DFT results

r2SCAN meta-GGA gives the (010) surface of HfZr2N (space group Cmc21) (ending in Zr over Hf) an outer atoms move out from slab middle (Zr) of -0.05 Å.